First-principles data

orthorhombic S4 Sn1 Sr2 (space group Ama2, No. 40) (under biaxial strain of -1.2% in the (010) plane) was studied in mBJ, where its m_e* equals 0.99 m_e.
Within WC, trigonal Ba3 O9 Ta2 Zn1 (space group P3̄m1, No. 164) is found to have a m_e* of 0.78 m_e.
LiNbS3 (space group R3c) was studied in DFT (PBEsol), where its m_e* equals 0.41 m_e.
A two-dimensional crystal of ordered Hf₀.₄Zr₀.₂Ti₀.₄S₂ was studied in DFT (PBEsol) (remark: doubtful), where its m_e* equals 0.48 m_e.
Within WC, tetragonal O6 Pb2 Sn1 Zr1 (space group P4/mmm, No. 123) is found to have a m_e* of 0.31 m_e.
Within DFT (PBEsol), trigonal Al1 Ga2 N3 (space group P3m1, No. 156) is found to have a m_e* of 0.22 m_e.
hexagonal S2 Si1 (space group P6₂22, No. 180) was studied in r2SCAN meta-GGA, where its m_e* equals 0.34 m_e.
CuAu-ordered Al₀.₅Ga₀.₅As (space group P4̄m2, No. 115) was studied in DFT (PBEsol), where its m_e* equals 0.06 m_e.
GaAlB2N4 (space group Cm) was studied in DFT (PBEsol) (remark: doubtful), where its m_e* equals 0.73 m_e.
Within WC, monoclinic ordered Sn₀.₂₅Si₀.₇₅O₂ (space group C2/m, No. 12) (under biaxial strain of -0.5% in the (100) plane) is found to have a m_e* of 0.39 m_e.
Within DFT (PBEsol), diopside (CaMgSi₂O₆) (space group C2/c, No. 15) (under biaxial strain of -1% in the (001) plane) is found to have a m_e* of 0.43 m_e.
AlBN2 (space group Pmm2) (at 3 GPa) was studied in rev-vdW-DF2, where its m_e* equals 0.45 m_e.
trigonal In1 N6 Sc2 Y3 (space group P3m1, No. 156) (under biaxial strain of -0.5% in the (0001) plane) was studied in DFT (PBE), where its m_e* equals 0.31 m_e.
Within GLLB-SC, hexagonal K6 Te4 Zn1 (space group P6₃mc, No. 186) (under biaxial strain of +2% in the (0001) plane) is found to have a m_e* of 0.39 m_e.
rhombohedral ordered In₀.₅Ga₀.₅AlO₃ (space group R3, No. 146) was studied in DFT (PBE), where its m_e* equals 0.29 m_e.
Within DFT (PBEsol), cubic Cl6 Na2 Sn1 (space group Fm3̄m, No. 225) is found to have a m_e* of 0.40 m_e.
Within DFT (PBE), rhombohedral ordered ScIn₀.₅Al₀.₅O₃ (space group R3, No. 146) is found to have a m_e* of 0.51 m_e.
Within DFT (PBE), monoclinic ordered PbSe₀.₇₅Te₀.₂₅ (space group C2/m, No. 12) (remark: doubtful: the gap is so narrow that the bands may be inverted) is found to have a m_e* of 0.09 m_e.
Within DFT (PBEsol), trigonal Ba2 F6 Sr1 (space group P3̄m1, No. 164) (shear strain of +2.25% between the [0001] and [112̄0] directions) is found to have a m_e* of 0.49 m_e.
orthorhombic ordered Hf₀.₅Ti₀.₅O₂ (space group Pmc2₁, No. 26) was studied in DFT (PBEsol), where its m_e* equals 1.59 m_e.
24R-SiC (space group R3m) (-0.5% biaxial strain in the (0001) plane) was studied in DFT (PBEsol), where its m_e* equals 0.45 m_e. In experiments on unstrained SiC (α, P63mc), the electron mass is 0.6 m_e (averaged effective mass).
trigonal Al1 B1 N6 Sc4 (space group P3m1, No. 156) was studied in DFT (PBEsol), where its m_e* equals 0.39 m_e.
Within DFT (PBE), tetragonal Bi1 Nb1 O8 Si2 (space group I4̄m2, No. 119) (+1.5% uniaxial strain parallel to [001]) is found to have a m_e* of 1.44 m_e.
Within DFT (PBE), orthorhombic In1 N6 Sc5 (space group Cmmm, No. 65) (under biaxial strain of -0.75% in the (100) plane) is found to have a m_e* of 0.27 m_e.